First-principles data

SnPb3Te4 in C2/m, monoclinic by PET-MAD-S 1.6 (machine-learned potential) → formation energy -0.46 eV per atom
Ti2PtCuAl4 in Amm2 by hybrid DFT (HSE06) (remark: doubtful: it includes the strain energy of another functional's geometry) → formation energy -0.57 eV per atom
AgBa2As in R-3m, rhombohedral by PET-OMat-S+D3(BJ) (machine-learned potential) → formation energy -0.62 eV per atom
PtV7 in Im-3m, cubic by MACE-MPA-0 (machine-learned potential) → formation energy -0.20 eV per atom
BaMgCu2Al2 in P-3m1 by DFT (LDA) → formation energy -0.19 eV per atom
V6AlSn in Amm2 by PET-OMat-S (machine-learned potential) → formation energy -0.10 eV per atom
SnAlAgS4 in I-4, tetragonal by SCAN+rVV10 → formation energy -0.73 eV per atom
Ta2NbMoS8 in Pmm2 by TM (remark: doubtful: it includes the strain energy of another functional's geometry) → formation energy -1.11 eV per atom
Ca5SrS6 in C2/m, monoclinic by hybrid DFT (HSE06) → formation energy -2.29 eV per atom
VMnAs in P4/nmm by hybrid DFT (HSE06) → formation energy -0.55 eV per atom
SnAgPdZr in F-43m, cubic by MS2 (remark: doubtful: it includes the strain energy of another functional's geometry) → formation energy -0.50 eV per atom
In5YMg2O2 in I4/mmm, tetragonal by r2SCAN+rVV10 (remark: doubtful: it includes the strain energy of another functional's geometry) → formation energy -0.59 eV per atom
InPtRh2 in P4/mmm, tetragonal by r2SCAN+SOC → formation energy -0.28 eV per atom
Li2CsTeI in I4mm, tetragonal by r2SCAN-L → formation energy -1.38 eV per atom
HfRhNiSn in F-43m by r2SCAN-L → formation energy -0.57 eV per atom
ZrHfO in P3m1, trigonal by r2SCAN+D3(BJ) → formation energy -1.93 eV per atom
Zn3CdCsAs3 in Pmm2, orthorhombic by DFT (r2SCAN) → formation energy -0.37 eV per atom
CsCl-type RuV by RPA@PBEsol (remark: doubtful: it includes the strain energy of another functional's geometry) → formation energy -0.27 eV per atom
TaYB4 in P6/mmm, hexagonal by PET-OMat-S (machine-learned potential) → formation energy -0.72 eV per atom
Ir3Si2Al in P4/mmm, tetragonal by AM05 (remark: doubtful: it includes the strain energy of another functional's geometry) → formation energy -0.64 eV per atom
IrRbS2 in R-3m, rhombohedral by RPA@r2SCAN → formation energy -0.51 eV per atom
ZnIrBa2N in P4/mmm, tetragonal by r2SCAN+SOC → formation energy -0.49 eV per atom
CuAlCOCl4 in P-1 by r2SCAN+D3(BJ) → formation energy -1.26 eV per atom
Ge3Sn in P-6m2 by optB86b-vdW (remark: doubtful: it includes the strain energy of another functional's geometry) → formation energy 0.05 eV per atom
Hf4N3 in I4/mmm, tetragonal by DFT (LDA) (remark: doubtful: it includes the strain energy of another functional's geometry) → formation energy -1.89 eV per atom
BAl3N2P2 in P3m1 by hybrid DFT (HSE06) → formation energy -0.31 eV per atom
In2Ga4As5Sb in P3m1, trigonal by DFT (PBEsol) → formation energy -0.19 eV per atom
InScY2O in P4/mmm, tetragonal by r2SCAN+D3(BJ)-ATM → formation energy -1.63 eV per atom
Ga3AlN3As in Cm, monoclinic by hybrid DFT (HSE06) → formation energy -0.38 eV per atom
YSc3In4 in I4/mmm by DFT (PBEsol) → formation energy -0.50 eV per atom
VB3 in R-3m, rhombohedral by DFT (LDA) → formation energy -0.41 eV per atom
SnGa2CuSr in Imm2, orthorhombic by DFT (PBEsol) → formation energy -0.41 eV per atom